Compound  Space group  System  Method  Remark  Result
B₃AlNAsP₂  Pm  -  PBEsol  -  transverse elastic wave velocity in the polycrystal 5.662 km s⁻¹; Debye temperature Θ_D from the average sound velocity 809.7 K
NiCuTe  -  (001) slab, about 12 Å thick (on the ordered crystal's own axes), with Mn for the outermost Cu  PBEsol  -  vacuum work function 4.00 eV
PtCu₄  I4/m  -  optB88-vdW  -  N(E) within ~0.2 eV of E_F 0.314 states/eV per atom
RhPd₃Ge₄  Pm  neutral Pdᵢ, 32-atom cell  r2SCAN  -  N(E) within ~0.4 eV of E_F 0.260 states/eV per atom
SrPt4Ge2  P42/mnm  neutral Sr vacancy, 28-atom cell  r2SCAN  -  mean radial shift ⟨Δr⟩ of the defect's first neighbours (negative if inward) -0.035 Å; largest displacement of a host atom 0.301 Å
Zr₂TaSe₅Te  P1  -  r²SCAN+D3(BJ)  -  cell parameter a 3.699 Å; unit cell dimension b 6.371 Å; length of lattice vector c 9.816 Å
Y₅SnS₄ (100)  I4/m  13.3 Å film  HSE06  -  computed band-gap energy 0.00 eV
La3Ru2  R-3c  neutral H interstitial, 30-atom cell  r2SCAN  doubtful: the cells may differ in a second way, such as a distortion that only some of them made, so their differences needn't come from the stated change  N(E) within ~0.4 eV of E_F 0.547 states/eV per atom
CaGe2O5  Pbam  Ni substituting for Ge (6-fold site), 1 in 8  RS-DDH  -  computed widest gap in the density of states around E_F 3.961 eV; computed occupied-unoccupied gap 3.961 eV
CaMgGa₃ (100)  I4̄m2  4.2 Å film  MACE-MPA-0 (machine-learned potential)  -  surface energy γ 0.71 J m⁻²
BaHSI  P6₃mc  neutral V(H), 32-atom cell, from the pure elements  HSE06  -  formation energy E_f 1.65 eV
Ta₄Pt₄Si₃Ge  Cm  -  r²SCAN+SOC  -  formation energy from the elements -0.49 eV atom⁻¹
Ru₃Pt₂Ni  Cm  -  HSE03  -  N(E) within ~0.2 eV of E_F 0.879 states/eV per atom
BaSrCuAsO  Pm  -  AM05  doubtful: it includes the strain energy of another functional's geometry  formation energy from the elements -1.38 eV atom⁻¹
Sr₃Au₄Al₂ (010)  C2/m  6.9 Å film  PET-OMAD-S (machine-learned potential)  -  surface energy γ 0.82 J m⁻²
Cr₂ZrS₄  -  (001) slab, about 11 Å thick (on the ordered crystal's own axes)  PBEsol+SOC  -  magnetization M 0.86 μB per atom
VSnS₂Se₂  Pm  P(Se) (site 1 of 4), 12.5% P  HSE06+D3(BJ)  doubtful: the cell isn't fully relaxed  N(E) within ~0.4 eV of E_F 0.290 states/eV per atom; spin polarisation near the Fermi level 26.07 %; total spin magnetic moment of the cell 4.383 μB; largest on-site spin moment 1.756 μB
Hf2Pt2Se3Te5  P1  V substituting for Pt (site 2 of 2), 1 in 4  r²SCAN+rVV10  -  cell parameter a 3.864 Å; unit cell dimension b 6.682 Å; length of lattice vector c 12.89 Å; avg. dopant–NN distance (6 neighbors) 2.650 Å; relative variation of the volume per atom 0.188 %
ZnCdSn₂O₆  R3  -  WC  doubtful: it includes the strain energy of another functional's geometry  alloy formation enthalpy from the R3c parent compounds ZnSnO₃ and CdSnO₃ 12.96 meV atom⁻¹
K₂Mg₂CuAgSe₄  P1̄  -  r2SCAN  -  bulk modulus B 19 GPa
GeSi₇  P1  neutral Geᵢ, 32-atom cell, Si-rich  r2SCAN  doubtful  formation energy E_f 4.37 eV
CsCo₂Se₂  I4/mmm  I(Se), 1 in 10  PET-OMat-S (machine-learned potential)  -  substitution energy 1.18 eV
Cs₂AuCuSe₂ (010)  C2/m  5.4 Å film  r2SCAN  -  computed band-gap energy 1.58 eV
Ag2CuAl  C2/m  -  MACE-MPA-0 (machine-learned potential)  -  average volume per atom 15.6 Å3/atom